the reactant complex of the gas-phase protolysis Ru(EtCp)(dmpd) + HCOOH → Ru(EtCp)(HCOO) + Hdmpd (singlet; Hdmpd: 2,4-dimethyl-1,3-pentadiene, dmpd: 2,4-dimethylpentadienyl) was studied in PW6B95-D3(BJ)//ωB97X-D3(BJ) (remark: not checked against measurements), where its enthalpy at 298 K relative to the separated reactants equals -38.9 kJ/mol.
Within PBE0-D3(BJ)//ωB97X-D3(BJ), the product complex of the gas-phase reaction Ru(C2H5)Cp(CO)2 + SiCl(OSiH3)3 → RuCpCl(CO)2 + Si(OSiH3)3(CH2CH3) (singlet; second reactant: a molecular model of a chloride; surface modeled: silica) (remark: not checked against measurements) is found to have an enthalpy at 298 K relative to the separated reactants of -32.8 kJ/mol.
Within ωB97M-V//ωB97X-D3(BJ), the reactant complex of the gas-phase ligand exchange Ru(C2H5)Cp(CO)2 + AlH3 → RuH(C2H5)(CO)2 + AlH2Cp (S = 0) (remark: not checked against measurements) is found to have an enthalpy at 298 K relative to the separated reactants of -50.1 kJ/mol.
Within ωB97M-V//ωB97X-D3(BJ), an intermediate of the gas-phase ligand exchange Hf(N(CH3)2)4 + BH3 → HfH(N(CH3)2)3 + BH2N(CH3)2 (singlet state, after bond formation but before bond cleavage) (remark: not checked against measurements) is found to have an enthalpy at 298 K relative to the separated reactants of -213.2 kJ/mol.
Within PBE0-D3(BJ)//ωB97X-D3(BJ), the reactant complex of the gas-phase abstraction Rh(C2H4)2(acac) + H → Rh(CH3C(O)CHC(CH2)O)(C2H4)2 + H2 (doublet; acac: acetylacetonate) (remark: not checked against measurements) is found to have an enthalpy at 298 K relative to the separated reactants of -106.3 kJ/mol.
the pre-reaction complex of the gas-phase ligand exchange MoI₄ + Si₂H₆ → MoHI₃ + SiH₃SiH₂I (triplet state) was studied in r²SCAN-D4//ωB97X-D3(BJ) (remark: not checked against measurements), where its enthalpy at 298 K relative to the separated reactants equals -4.0 kJ/mol.
the reactant-side complex (gas-phase addition, MoO₂Br₂ + CH₃OH → MoO(CH₃O)(OH)Br₂) (S = 0) was studied in PBE0-D3(BJ)//ωB97X-D3(BJ) (remark: not checked against measurements), where its enthalpy at 298 K relative to the separated reactants equals -40.0 kJ/mol.
the product complex of the gas-phase ligand exchange RuCl4 + AlH3 → RuHCl3 + AlH2Cl (singlet) was studied in ωB97M-V//ωB97X-D3(BJ) (remark: not checked against measurements; a ground state's spin is unsure), where its enthalpy at 298 K relative to the separated reactants equals -320.4 kJ/mol.
Within r²SCAN-D4//ωB97X-D3(BJ), the reactant complex of the gas-phase abstraction Ru(C2H5)Cp(CO)2 + CH3 → Ru(C2H4)Cp(CO)2 + CH4 (multiplicity = 2) (remark: not checked against measurements) is found to have an enthalpy at 298 K relative to the separated reactants of -2.2 kJ/mol.
Within PBE0-D3(BJ)//ωB97X-D3(BJ), the product complex of the gas-phase protolysis Ru(EtCp)(dmpd) + CH3OH → Ru(CH3O)(EtCp) + Hdmpd (singlet; Hdmpd: 2,4-dimethyl-1,3-pentadiene, dmpd: 2,4-dimethylpentadienyl) (remark: not checked against measurements) is found to have an enthalpy at 298 K relative to the separated reactants of 43.9 kJ/mol.
Within r²SCAN-D4//ωB97X-D3(BJ), the reactant complex of the gas-phase abstraction Al(C2H5)3 + CH3 → Al(C2H4)(C2H5)2 + CH4 (doublet) (remark: not checked against measurements) is found to have an enthalpy at 298 K relative to the separated reactants of -70.0 kJ/mol.
Within PBE0-D3(BJ)//ωB97X-D3(BJ) (ωB97X-V for some structures), an intermediate of the gas-phase oxidative addition MoCp(CO)(NO) + H2 → MoH2Cp(CO)(NO) (singlet state, after bond formation but before bond cleavage) (remark: not checked against measurements) is found to have an enthalpy at 298 K relative to the separated reactants of -119.2 kJ/mol.
the reactant complex of the gas-phase abstraction Ru(CH2CHCHCH2)(PhEt) + OH → Ru(cyclo[C(CHCH3)CHCHCHCHCH])(CH2CHCHCH2) + H2O (doublet; PhEt: ethylbenzene) was studied in ωB97M-V//ωB97X-D3(BJ) (ωB97X-V for some structures) (remark: not checked against measurements), where its enthalpy at 298 K relative to the separated reactants equals -145.1 kJ/mol.